AgAsO2 in P4mm, #99 by LDA (remark: doubtful) => density of states within about 0.2 eV of the Fermi level 0.132 states/eV per atom
Pd2Au in Immm, #71 by EAM (force field) => lowest optical phonon at the zone centre (negative if imaginary) 89.30 cm⁻¹